Al1 Sb1 Te1 Zn1 (R3m, #160) by Boltzmann equation in r²SCAN -> proportion of κ<sub>L</sub> due to wave-like phonon tunnelling at room temperature (Boltzmann equation, r2SCAN) 0.26 %, κ<sub>L</sub> anisotropy (max/min) at room temperature from the r²SCAN phonon BTE 1.11, lattice contribution to the thermal conductivity along the least conducting axis at room temperature, calculated by solving the BTE with the r²SCAN functional 14.43 W/m·K, mean relative phonon linewidth at room temperature (BTE, r2SCAN) 0.67 %, r2SCAN direction-averaged lattice thermal conductivity κ<sub>L</sub> at room temperature 15.5 W/m·K